Simulation summary

Compound  Symmetry  System  Functional  Remark  E_f [eV atom⁻¹]  experimental value
PdB2O4  C2/c  -  GGA-PBEsol  -  -1.73  -
MoWTe4  P-6m2  1 + 1 superlattice  rVV10  -  -0.08  -
rhombohedral NaBe4Sb3  #166  -  PET-OMat-S (machine-learned potential)  -  0.13  -
Zr4InB2S  P-6m2  -  SevenNet-0 (machine-learned potential)  -  -0.89  -
tetragonal FeCoSi2  #123  -  mBEEF  -  -0.40  -
monoclinic ordered CdGeP0.5Sb0.5As  #5  -  SevenNet-l3i5 (machine-learned potential)  -  -0.07  -
triclinic Cs2K2AgAuSb2  #2  -  r²SCAN+D3(BJ)-ATM  doubtful: it includes the strain energy of another functional's geometry  -0.56  -
Sc3S2  R-3m  -  SevenNet-l3i5 (machine-learned potential)  -  -1.47  -
hexagonal V4SnC2Se  #187  -  MS2  doubtful: it includes the strain energy of another functional's geometry  -0.48  -
tetragonal YTi2Ru3  #123  -  GGA-PBEsol  -  -0.55  -
tetragonal Ta2Pt3  #139  -  vdW-DF3-opt2  -  -0.63  -
tetragonal BaScF5  #123  -  PET-MAD-S 1.6 (machine-learned potential)  -  -4.22  -
tetragonal Mg2Ti2Pd  #139  -  GGA-PBEsol  -  -0.11  -
orthorhombic GeZr3C3Sn  #38  -  OFR2  doubtful: it includes the strain energy of another functional's geometry  0.16  -
orthorhombic TaTiSi2  #38  -  rev-vdW-DF2  -  -0.59  -
trigonal NaAgTiF6  #149  -  r²SCAN  -  -2.99  -
tetragonal WO2  #139  -  r²SCAN  doubtful: it includes the strain energy of another functional's geometry  -1.53  WO2 (P21/c): formation enthalpy = -134 kcal/mol
MnFe2ZnN  P4/mmm  -  vdW-DF-C09  doubtful: it includes the strain energy of another functional's geometry  -0.26  -
tetragonal Rb2AuI  #123  -  r²SCAN  -  -1.05  -
Rb2NaLiZn2O4  Cm  -  r²SCAN  -  -1.55  -
trigonal PtTiTe3S  #156  -  r²SCAN+D3(BJ)  -  -0.75  -
rhombohedral MgYCu3Ag  #160  -  r²SCAN+SOC  -  -0.20  -
LiYSe2  R3m  -  HSE  doubtful: it includes the strain energy of another functional's geometry  -1.87  -
TeSe2  Cmmm  -  PET-MAD-S 1.6 (machine-learned potential)  doubtful: it includes the strain energy of another functional's geometry  0.06  -